DFT results

YCu3Pd4O12 (space group Im-3)
functional: r2SCAN+U
average volume per atom: 10.5 Å3/atom

Ca4PS2Cl (space group I4/mmm, tetragonal)
functional: r2SCAN
average volume per atom: 23.9 Å3/atom

PrBC (space group P2_12_12_1, orthorhombic)
functional: r2SCAN
average volume per atom: 15.1 Å3/atom

Ru2MoAl (space group P4/mmm)
functional: r2SCAN
average volume per atom: 13.9 Å3/atom